compound, space group, case, theory, result
tetragonal Ir2ZrCa, P4/mmm, "(110)-oriented surface, 11.4 Å film", DFT-LDA, N(E) within ~0.2 eV of EF 0.841 states/eV per atom
Mg4Pt2PdAu, R-3m, "(10-10) surface, 5.2 Å film", DFT (PBEsol), γ_surf 1.39 J/m²
rhombohedral Pd2Se3, R-3c, "(0001)-oriented surface, 10.9 Å film", r²SCAN+rVV10, WF 5.37 eV
trigonal GaMn8Ti3, P3m1, "Hf substitutional on Ti (next to 12 Mn and 4 Ti), 1 in 9", r²SCAN+rVV10+SOC, N(E) within ~0.4 eV of EF 1.036 states/eV per atom